DFT results

- otherwise hydrogen-terminated silicon (001)-(2×1) with one tin atom in the nearest equivalent top site not bonded to the reaction site, reaction Cl* + H* → HCl(g) (recombinative desorption) at neighbouring atoms of two dimers in one row (Si-Cl and Si-H), 2.36 nm² cell: r²SCAN+rVV10 zero-point vibrational contribution to the energy of reaction to the separated products -0.08 eV
- polar tetragonal (P4mm) PbTiO3(001) slab between the (001) faces of two short-circuited iridium electrodes, 17 cation planes thick, ending in TiO2, fcc Ir strained to fit the film, abrupt single-domain model, at the interface that the polarization points away from: r²SCAN+rVV10 (remark: not checked against measurements) interfacial separation (outermost film cations to first electrode plane) 2.27 Å, interface-plane rumpling on the electrode side 0.00 Å, areal Bader charge density of the nearer half of the electrode 1.77 e/nm², mean O Bader charge (outermost O sites of the film) -1.11 e, maximum vertical offset Δz of the film's O from its outermost cations (positive toward the electrode) 0.23 Å
- β-Ga2O3 (C2/m), N at the O position (NO), charge 0, spin 1/2, on the O site with 3 Ga at a mean 1.87 Å, about Cs symmetry, nucleus: Ga with 4 O at 1.83 to 1.86 Å, 3.39 Å from the atom with the most spin, mean of 2 alike: r²SCAN on HSE06 geometries net unpaired spin inside the atomic Voronoi polyhedron -0.001 electrons
- InGaZnO4 in a low-density amorphous state at 5.24 g/cm³, Ga atom (bonded to 4 O at 1.84 to 1.89 Å), defect-free, quenched sample 1: r²SCAN with semicore states (remark: such values missed their lab check; a learned potential made the glass) ⁷¹Ga C_Q 13.4 MHz
- bare Cu(111), reaction Ru(tmm)(CO)3 → Ru(CO)3* + tmm* (Ru(tmm)(CO)3 = tricarbonyl(trimethylenemethane)ruthenium) at a full inhibitor layer of 2,2,6,6-tetramethyl-3,5-heptanedione (enol) (bound by Hthd → C11H19O2* + ½ H2; 1.3 per nm²), 1.48 nm² cell: optB88-vdW//r²SCAN+rVV10 (remark: not checked against measurements; from a constrained structure, not a true saddle; the inhibitors move aside, over an unknown barrier; the top may be a constrained point on the way into the layer) E_TS − E(separated reactants) 0.70 eV, shift of the transition-state energy by the inhibitor, inhibited less uninhibited surface, each at its best site 0.80 eV
- the gas-phase dissociative ionization e⁻ + styrene → C8H7⁺ (SMILES [CH]=Cc1ccccc1) (rearranged) + H + 2 e⁻: ωB97M-V//ωB97X-D3(BJ) E_th (thermochemical, 0 K) 10.99 eV
- gaseous AlH2(nBu), name: butyldihydridoaluminium: ωB97M-V//ωB97X-D3(BJ) contribution of aluminum 3p atomic orbitals to the molecular orbital holding the excess electron in the relaxed anion 74 %, contribution of aluminum 3s atomic orbitals to the molecular orbital holding the excess electron in the relaxed anion 11 %, contribution of hydrogen 1s atomic orbitals to the molecular orbital holding the excess electron in the relaxed anion 6 %, contribution from outside the free atoms' occupied shells to the extra electron's orbital in the optimised anion 6 %, rms radius of the anion orbital holding the extra electron after geometry relaxation 2.3 Å
- alpha-Ta, substitutional Zr (ZrTa): PBEsol (remark: this method missed its lab check) formation energy relative to the unstrained crystal at -1.5% hydrostatic volume strain 67 meV, formation energy relative to the unstrained crystal at +1.5% hydrostatic volume strain -68 meV, formation energy relative to the unstrained crystal at -2% biaxial strain in the (110) plane 79 meV, formation energy relative to the unstrained crystal at +2% biaxial strain in the (110) plane -93 meV, ΔE^f (σ ∥ [100], ε = -1%) 12 meV, ΔE^f (σ ∥ [100], ε = +1%) -12 meV
- breaking of the Si-O bond in a cluster model of SiO2, Si(OSiH3)2F-OSiH3, on reaction with F⁻ in the aqueous phase, 3 further explicit waters, etchant at 1 mol/L, associative path: ωB97M-V/SMD//B3LYP-D4 (remark: this method missed its lab check) activation free energy at 25 °C (largest rise from the reactants or any earlier minimum) 76.6 kJ mol⁻¹, lg(k/s⁻¹) per bond from Eyring theory at 25 °C and c(etchant) = 1 mol/L -0.6, log10 of the bimolecular Eyring rate constant per bond (L mol⁻¹ s⁻¹, 25 °C, dilute limit) -0.6
- PH adsorbed on Rh(211): r²SCAN+rVV10//rev-vdW-DF2 (remark: the same calculation in rev-vdW-DF2 missed its lab check; the slab's lower magnetic state isn't used) formation energy relative to PH3(g) and H2(g) -3.31 eV
- hydrogenated amorphous silicon carbonitride (SiCN:H) with 39% H (modelled as Si36N22C28H54), reaction Si-C + H2 → Si-H + H-C of one molecule with one Si-C bond, at one 1.95 Å bond picked for a low transition state, with the attacked Si bonded to 2 N and 2 C, and the leaving C to 1 H and 3 Si at angles of 85°, 108° and 122° to the bond: r²SCAN+rVV10 (remark: this method missed its lab check on reaction energies; the glass is a bond-switching model) Δ_rG at 25 °C and gas partial pressures of 1 bar each 0.08 eV, Δ_rG at 400 °C and gas partial pressures of 1 bar each 0.59 eV, Δ_rG at 900 °C and gas partial pressures of 1 bar each 1.28 eV
- Ga1 N1, N-site vacancy (VN), net spin 0 μB at charge +3 and 1 μB at charge +2: r2SCAN (remark: one charge is never the lowest (negative U); one charge would lose its carrier to a band; from an extrapolated curve; such barriers missed their lab check, and real ones can be far lower) electron capture barrier E_b (classical, CCD, initial charge state q = +3) 0.70 eV
- C-type Y2O3, Si at the Y position (SiY), in its lowest form at each charge: DD-r²SCAN (remark: not checked against measurements) ΔV_rel (q = +2, E_F = E_V) -9.9 Å^3, charge-state +2 relaxation volume, Fermi level pinned to the conduction band edge -0.6 Å^3
- t-Te, Cu in an interstitial position (Cu_i): HSE06 d_NN(Cu–Te) at q = +1 2.61 Å
- Mo (Im-3m), V replacing Mo at the peak of the γ-surface path for a 1/2[1-11] displacement on (110): r2SCAN (remark: not checked against measurements) E_seg at the site nearest the fault plane, negative for binding 0.063 eV, segregation energy at the lowest-energy site near the fault (negative = bound) 0.014 eV, change in fault energy per 1% of sites, estimated for a dilute random solid solution 5.4 mJ/m²
- first transition state in the aqueous oxidation of the Si-H bond of SiH-H on an edge of a ten-atom cage cut from silicon and capped with H, as on a (100) face (a cluster model of silicon) by HO2⁻, 3 further explicit waters, etchant at 1 mol/L, multistep oxidation; at this point: Si-O forms: B3LYP-D4/C-PCM silicon–hydrogen separation along the bond to the leaving group 1.484 Å, imaginary frequency magnitude 64 1/cm, d(Si–O) of the forming bond 2.509 Å, ∠(incoming group···central atom–leaving group) 77 deg
- TiN(111), with a full layer of O in the places of the next N, and H on one O in three, etch step *Ti + *OH + HCl(g) → *Ti-Cl + H2O(g) (HCl turning OH into H2O), 0.93 nm² cell: transition-state theory on RPBE//r²SCAN+rVV10 (remark: not checked against measurements; a lower path may exist; a structure isn't fully relaxed; a surface atom is also pulled from its site; the products lie above the transition state) log10 of the rate per vacant site in s⁻¹ for barrier crossing from the gas phase, 1 Torr and 25 °C -32.8, log10 of the rate per vacant site in s⁻¹ for barrier crossing from the gas phase, 1 Torr and 250 °C -17.4, log10 of the rate per vacant site in s⁻¹ for barrier crossing from the gas phase, 1 Torr and 600 °C -9.2, lg(k/s⁻¹) at 25 °C, reactant already adsorbed -25.6, lg(k/s⁻¹) at 250 °C, reactant already adsorbed -9.1
- (0001)-oriented α-Al2O3 with a hydroxylated surface (15.3 bridging OH sites/nm²), band of the O-H stretch of hydrogen-bonded OH bonded to two Al (one mode per cell) at the reacting site before the step O-MoF5* + H2O → O-MoF4(OH)* + HF (earlier: MoF6 binds at O-H and loses F as HF), 1.4 nm² cell: rev-vdW-DF2 (remark: not checked against measurements) surface-normal component of the infrared intensity per cell 49 km/mol
- the gas-phase dissociative ionization e⁻ + Al(CF3)2 → Al(CF3)⁺ + CF3 + 2 e⁻: r²SCAN-D4//ωB97X-D3(BJ) (remark: not checked against measurements) E_th (thermochemical, 0 K) 10.16 eV
- B-doped wurtzite Al0.67Sc0.33N with B on 16.7% of cation sites, (0001) film at +3% biaxial strain, one quasi-random Al24Sc16B8N48 cell, single domain: r²SCAN+rVV10 clamped-ion piezoelectric stress constant e33 -0.29 C m⁻², ion-relaxation contribution to e33 3.38 C m⁻², elastic constant C33 without internal-strain relaxation 370 GPa
- gas-phase reaction BiH2(iBu) → BiH3 + Me2C=CH2: CCSD(T)//PBE0-D3(BJ) (remark: not checked against measurements; a lower saddle may have been missed) enthalpy of activation at 298 K (one step) 206.8 kJ mol⁻¹
- CH3NCH(ads) → CH3N(ads) + CH(ads) on Al3Ta(110) with Al termination: r²SCAN+rVV10//rev-vdW-DF2 (remark: the same calculation in rev-vdW-DF2 missed its lab check) activation energy from the adsorbed reactant 1.04 eV
- o-HfO2 (Pca2₁, polar), (111) film at -3% biaxial strain, uniform polarization reversal through the tetragonal structure: LDA (remark: not checked against measurements; the tetragonal structure is distorted) ferroelectric switching barrier 49.8 meV per formula unit, half the switched polarization along c 62.5 μC/cm²
- native cobalt oxide, modelled as wurtzite CoO(0001) with 5.7 bridging OH/nm², HfCl4 adsorbed on a full inhibitor layer of acetic acid (bound by AcOH + OH* → C2H3O2* + H2O; 5.7 per nm²), less one molecule per cell,, 1.40 nm² cell: optB88-vdW//r²SCAN+rVV10 (remark: not checked against measurements; includes a rearrangement of the surface; this method nearly closes the oxide's gap) molecular adsorption energy (negative if bound) -2.07 eV
- one absorbed water molecule (undissociated or split into a hydroxyl pair) in an amorphous oxide with cation ratio In:Ga:Zn = 1:1:2, at a site beside a void where it rests at charge 0 as two hydroxyls, with O bonded to Zn at 1.94 Å, Zn at 2.00 Å, In at 2.35 Å, and O bonded to Zn at 2.05 Å, In at 2.21 Å, Fermi level at the conduction band minimum, against water vapour: r2SCAN (remark: a learned potential made the glass; not checked against measurements, and a related check on crystals missed; without dispersion; one site in one model; includes a lasting rearrangement of the glass) E^f (q = 0) -1.70 eV
- BCl3 adsorbate on the clean (111) surface of aluminum, coverage 0.91 per nm², intact: rev-vdW-DF2 (remark: the same calculation in r2SCAN+rVV10 missed its lab check) binding energy to the surface (negative if bound) -0.67 eV
- reaction Al(CH3CH(CH2)CH3)3* + TiCpCl3* → Al(CH3CH(CH2)CH3)3Cl* + TiCpCl2* on Al-terminated γ-TiAl(110): optB88-vdW//rev-vdW-DF2 (remark: the same calculation in rev-vdW-DF2 missed its lab check; the program warned about an electronic state; a lower minimum lies just before the saddle; only an estimate, as no saddle converged) E_act vs. separately adsorbed reactants 0.37 eV
- a-InGaZnO (In:Ga:Zn = 2:1:2) with one O atom replaced by N, at an O site originally bonded to Ga at 1.82 Å, In at 2.17 Å, In at 2.27 Å, In at 2.31 Å: HSE06 (remark: a learned potential made the glass; not checked against measurements, and a related check on crystals missed; the RPA puts such levels lower in energy; one site in one model) E_CBM - E(+/-) 1.13 eV
- amorphous In-Ga-Zn oxide (In:Ga:Zn = 1:1:4), O atom (neighbours Zn at 1.91 Å (which has 3 O), Zn at 1.97 Å (4 O), Zn at 2.01 Å (4 O), Zn at 2.03 Å (3 O); 2.7 Å from the defect) at an O vacancy (charge +1; the missing O was bonded to 4 Zn; nearest metals Zn at 1.9 Å, Zn at 2.1 Å, Zn at 2.3 Å, Zn at 3.1 Å and In at 3.5 Å): LAK on r²SCAN geometries (remark: not checked against measurements; a learned potential made the glass; this form is never the stable one in HSE06) isotropic hyperfine interaction constant of the ¹⁷O nucleus -94.0 MHz, smallest-magnitude ¹⁷O A-tensor principal component -78.0 MHz, principal ¹⁷O HFCC (middle in magnitude) -78.0 MHz, principal ¹⁷O hyperfine coupling constant of largest magnitude -126 MHz
- N on O's site in amorphous In-Ga-Zn oxide (In:Ga:Zn = 3:1:1), at an O site originally bonded to In at 2.03 Å, In at 2.06 Å, In at 2.09 Å, Fermi level at the conduction band minimum, against ½N2 and ½O2: HSE06 (remark: a learned potential made the glass; not checked against measurements, and a related check on crystals missed; a single hole may be bound too weakly; one site in one model) E^f (q = 0) 4.76 eV
- Ru–I pair (neutral atoms, isolated), lowest electronic state found, relative to the separate atoms: scalar-relativistic PBE0 (remark: not checked against measurements) interaction energy at a separation of 0.35 Å 8833.5 eV, interaction energy at a separation of 0.4 Å 6094.4 eV, interaction energy at a separation of 0.45 Å 4402.8 eV, interaction energy at a separation of 0.5 Å 3276.9 eV, interaction energy at a separation of 0.6 Å 1871.0 eV, interaction energy at a separation of 0.7 Å 1079.0 eV
- decomposition of adsorbed SiIOCH(CH2N(CH3)2)(CH3) to adsorbed SiOCH(CH2N(CH3)2)(CH3) and adsorbed I over Ni-terminated δ-Ni2Si(100) (indexed with b < a < c): RPBE//rev-vdW-DF2 (remark: the saddle is mainly another motion than the bond's breaking) activation energy from the adsorbed reactant 0.23 eV